gaseous NtBu⁻, doublet, anion of: tert-butylnitrene by ωB97X-D3(BJ) → Hirshfeld spin population of the carbon atom with no attached hydrogen 0.06, Hirshfeld Nα − Nβ for the N atom 0.83